DFT results

1. an extra In atom in amorphous silicon oxycarbide with 9% C and no H, charge +1, mean over cells' lowest sites: DFT (r2SCAN) (remark: the glass is a bond-switching model) q_Bader(In) 0.92 e, total spin magnetic moment 0 Bohr magnetons
2. an extra In atom in amorphous Si4O5N2, charge +1, mean over cells: DFT (r2SCAN) (remark: a learned potential made the glass) In Bader charge, transition-state configuration of migration 0.88 e, saddle-point net spin moment for migration 0 Bohr magnetons, NN distance of In (migration transition state, TS) 2.33 Å, elastic strain energy of the glass network at the migration transition state 1.44 eV
3. α-cristobalite SiO2(101) with 4.9 Q³ silanols/nm², In atom (in C5H14InO; bonded to 2 C and O, and to O of the surface) of reacted InMe2(OiPr) (turned into C5H14InO (with H from the slab, on O)), at a coverage of 0.61/nm²: r²SCAN on r²SCAN+rVV10 geometries (remark: other products may be lower) ground-state Bader charge of In 1.42 e, Bader charge on In in the core-hole state, including the charge of the hole 1.83 e, increase in the adsorbate's Bader electron population with the core hole (an overestimate of the charge transfer) 0.14
4. InGaZnO4 (P2/m), Ag on Ga's site, Ga and Zn ordered in rows, charge 0: DFT (r2SCAN) q_Bader(In) for one atom 3.7 Å from the defect center 1.94 e, mean Bader charge on 3 O atoms at 4.0 Å from the defect centre -1.30 e, q_Bader(O) for one atom 4.1 Å from the defect center -1.30 e
5. bixbyite In2O3, Zr-N pair (Zr_In–N_O), charge 0, on the In site with 6 O at 2.13 to 2.23 Å, atom: In with 1 N at 2.13 Å and 5 O at 2.16 to 2.26 Å, 2.1 Å from the defect: DFT (r2SCAN) ground-state Bader charge of In 1.87 e, Bader charge difference Δq of In (defective minus pristine crystal) -0.06 e
6. indium interstitial in methylated silica glass (SiCOH) with two methyls per three silicon atoms, total cell charge +1, mean over cells of the lowest-energy site: DFT (r2SCAN) (remark: the glass is a bond-switching model) q_Bader(In) 0.91 e, total spin magnetic moment 0 Bohr magnetons
7. indium interstitial in amorphous WN, largest interstitial voids as initial sites, relaxed, arithmetic mean over sites: DFT (r2SCAN) (remark: a learned potential made the glass) Bader charge of In at the saddle point of the lowest-barrier hop 1.11 e, Bader volume of In at the saddle point of the lowest-barrier hop 15.6 Å3, m_In at the transition state (TS) of the lowest-barrier hop 0.0 Bohr magnetons, nearest-neighbour distance of In at the saddle point of the lowest-barrier hop 2.16 Å
8. SiC (F-43m), In on Si's site at the coherent twin boundary on (111), a rotation twin, charge -1: DFT (r2SCAN) QTAIM charge of In in the site adjacent to the fault plane 1.24 e, nearest-neighbour distance of In at the site closest to the fault plane 2.124 Å, Bader charge of In far from the fault 1.24 e, In nearest-neighbour distance far from the fault plane 2.123 Å
9. single In impurity atom in low-density glassy SiO2, total cell charge +1, mean over cells of the lowest-energy site: DFT (r2SCAN) (remark: the glass is a bond-switching model) q_Bader(In) 0.93 e, total spin magnetic moment 0 Bohr magnetons
10. CuAu-type In0.5Ga0.5As, vacancy on the As sublattice, In and Ga in alternate (001) planes (the real alloy is mostly random), charge +1, atom: In with 3 As at 2.68 to 2.75 Å and 1 In at 3.04 Å, 2.1 Å from the defect: DFT (r2SCAN) (remark: the vacancy's electrons may be shared out unevenly) ground-state Bader charge of In 0.49 e, Bader charge difference Δq of In (defective minus pristine crystal) -0.22 e
11. substitutional In on the Ta site in amorphous Ta36Si14N50, sample mean, one value per site: DFT (r2SCAN) (remark: a learned potential made the glass) q_Bader(In) 1.01 e, Bader volume of In 14.0 Å3, atomic magnetic moment of In 0.0 Bohr magnetons, nearest-neighbour distance from In 2.21 Å
12. bare Ge(100) slab with p(2×2) dimer buckling, In atom (in C2H6In; bonded to 2 C, and to Ge of the surface) of reacted InMe3 (split into C2H6In (on Ge) and CH3 (on Ge)), at a coverage of 0.78/nm²: r²SCAN on r²SCAN+rVV10 geometries (remark: other products may be lower) ground-state Bader charge of In 0.97 e, Bader charge on In in the core-hole state, including the charge of the hole 1.12 e, increase in the adsorbate's Bader electron population with the core hole (an overestimate of the charge transfer) 0.57
13. clean Rh(111), In atom (in CH3In; bonded to C, and to 3 Rh of the surface) of reacted InMe3 (split into CH3In (on Rh) and 2 × CH3 (on Rh)), at a coverage of 1.01/nm²: r²SCAN on r²SCAN+rVV10 geometries (remark: other products may be lower) ground-state Bader charge of In 0.81 e, Bader charge on In in the core-hole state, including the charge of the hole 0.81 e, increase in the adsorbate's Bader electron population with the core hole (an overestimate of the charge transfer) 0.99
14. bare, unpassivated (110) InP, surface In atom (bonded to 3 P, and to O of the adsorbate; 0.5 Å below the adsorbate-free surface's top heavy atom) beside intact adsorbed acetic acid, at a coverage of 0.68/nm²: r²SCAN on r²SCAN+rVV10 geometries ground-state Bader charge of In 1.03 e, Bader charge on In in the core-hole state, including the charge of the hole 1.21 e